| Formula | Symmetry | Functional | Calculated density [g/cc] | Energy relative to competing phases [meV/atom] | Cohesive energy per atom [eV atom⁻¹] | D(E$_{F}$) [per eV per atom] |
|---|---|---|---|---|---|---|
| Ni$_{2}$Ce$_{3}$Si$_{2}$N$_{3}$ | I4/mmm, tetragonal | r²SCAN | 7.07 | 4 | 5.80 | 0.72 |